HSEsol predicts that RhPt8Al2 [C2/m] has a density of states within about 0.4 eV of the Fermi level of 0.565 states/eV per atom.
DFT-HSE06 gives V_Ag^{×} (14-fold site) in Ag6BaP2 [P4/mmm] (periodic cell with 36 atoms) (remark: doubtful) a density of states within about 0.4 eV of the Fermi level of 0.196 states/eV per atom.
r2SCAN+D3(BJ) gives Sb_S (site 2 of 2) in TaHf2S4Se2 [P-3m1] (substitution level 1/16) a density of states within about 0.4 eV of the Fermi level of 0.273 states/eV per atom.
TM predicts that Zn5Pd4Zr [P4/mmm] has a density of states within about 0.4 eV of the Fermi level of 0.435 states/eV per atom.
DFT-PBEsol gives Zn8RuMg3 [P3m1] a density of states within about 0.4 eV of the Fermi level of 0.250 states/eV per atom.
r2SCAN+rVV10 predicts that Pt7Co5 [Cm] has a density of states within about 0.4 eV of the Fermi level of 0.756 states/eV per atom, a spin polarisation near the Fermi level of -44.22 % and a largest spin moment on one atom of 2.245 μB.
BEEF-vdW gives Ca_Ru^{×} in Ru2CaBGe2 [P4/mmm] (periodic cell with 24 atoms) a density of states within about 0.4 eV of the Fermi level of 0.328 states/eV per atom.
DFT-PBEsol gives V_Pd^{×} (site 4 of 5) in Pd12ZrSc3 [P4/mmm] (periodic cell with 32 atoms) a density of states within about 0.4 eV of the Fermi level of 0.529 states/eV per atom.
DFT (LDA) gives Al12Sr [I4/mmm] a density of states within about 0.4 eV of the Fermi level of 0.428 states/eV per atom.
optB88-vdW predicts that Ni2AgAl3 [P3m1] has a density of states within about 0.4 eV of the Fermi level of 0.489 states/eV per atom.
DFT-PBEsol gives Pd_Co in CoRuTaTi [Pmmm] (substitution level 1/8) a density of states within about 0.4 eV of the Fermi level of 0.897 states/eV per atom, a spin polarisation near the Fermi level of 6.52 %, a net spin moment of the cell of 10.15 μB and a largest spin moment on one atom of 1.277 μB.
mBEEF predicts that H_i^{×} in La6CaTe8 [I4/mmm] (periodic cell with 30 atoms) (remark: doubtful) has a density of states within about 0.4 eV of the Fermi level of 0.463 states/eV per atom.
r2SCAN+SOC predicts that AgIrCa2C [P4/mmm] has a density of states within about 0.4 eV of the Fermi level of 0.351 states/eV per atom.
DFT-r2SCAN gives Pd_La^{×} in InPd3La2Si4 [P-4m2] (periodic cell with 30 atoms) a density of states within about 0.4 eV of the Fermi level of 0.354 states/eV per atom.
r2SCAN-L predicts that Ga_Pd in Pd2Ta [Immm] (substitution level 1/18) has a density of states within about 0.4 eV of the Fermi level of 0.555 states/eV per atom.
HSE12 gives AlNb2 [I4/mcm] a density of states within about 0.4 eV of the Fermi level of 0.472 states/eV per atom.
DFT (LDA) gives Ta_Nb (site 1 of 2) in WNbS4 [Cm] (substitution level 1/6) a density of states within about 0.4 eV of the Fermi level of 0.361 states/eV per atom.
DFT-PBEsol predicts that Ni_Ru in AuRu2La5 [Fmmm] (substitution level 1/8) has a density of states within about 0.4 eV of the Fermi level of 0.971 states/eV per atom.
DFT-PBEsol predicts that Mn_Ta in AlNb2Ta [P4/mmm] (substitution level 1/8) has a density of states within about 0.4 eV of the Fermi level of 0.761 states/eV per atom.
optPBE-vdW predicts that C_S^{×} in Hf4C3S [R-3m] (periodic cell with 32 atoms) has a density of states within about 0.4 eV of the Fermi level of 0.222 states/eV per atom.
DFT-HSE06 predicts that Au2Ta [Cmmm] has a density of states within about 0.4 eV of the Fermi level of 0.250 states/eV per atom.
rVV10 gives Ta2PtTe6 [C2/m] a density of states within about 0.4 eV of the Fermi level of 0.301 states/eV per atom.
r2SCAN+rVV10 predicts that GaRh2V [I4/mmm] has a density of states within about 0.4 eV of the Fermi level of 0.617 states/eV per atom, a spin polarisation near the Fermi level of 46.01 % and a largest spin moment on one atom of 0.835 μB.
DFT-r2SCAN gives Ca_Sr in SnAl3Sr2 [R-3m] (substitution level 1/8) a density of states within about 0.4 eV of the Fermi level of 0.385 states/eV per atom.
DFT-PBEsol predicts that Al substituting for As (site 2 of 2) in Y8GeAs4S3 [R-3m] (1 in 8) has a density of states within about 0.4 eV of the Fermi level of 0.289 states/eV per atom.
DFT-PBEsol predicts that a neutral Hf vacancy (site 2 of 2) in CaScHf2N4 [Imma] (32-atom cell) has a density of states within about 0.4 eV of the Fermi level of 0.137 states/eV per atom.
SCAN+rVV10 predicts that BiAg2F8 [C2/m] has a density of states within about 0.4 eV of the Fermi level of 0.361 states/eV per atom.
BEEF-vdW predicts that a neutral Ga-on-In antisite in BaIn4Ga3 [P4/mmm] (32-atom cell) has a density of states within about 0.4 eV of the Fermi level of 0.351 states/eV per atom.
DFT-HSE06 predicts that Hf substituting for Nb in NbNiB [P-62m] (1 in 9) (remark: doubtful: the average over energy may be far from the value at the Fermi level itself, and can even change the other way) has a density of states within about 0.4 eV of the Fermi level of 0.366 states/eV per atom.
DFT (LDA) gives Fe4NbTi [F-43m] a density of states within about 0.4 eV of the Fermi level of 1.428 states/eV per atom and a spin polarisation near the Fermi level of -9.82 %.
DFT-PBEsol gives a neutral Ga-on-In antisite (next to 9 In and 2 Sn) in In6GaSn2 [C2/m] (27-atom cell) a density of states within about 0.4 eV of the Fermi level of 0.462 states/eV per atom.
MVS gives Fe2PtPd [P2/m] a density of states within about 0.4 eV of the Fermi level of 0.622 states/eV per atom, a spin polarisation near the Fermi level of -60.93 % and a largest spin moment on one atom of 3.208 μB.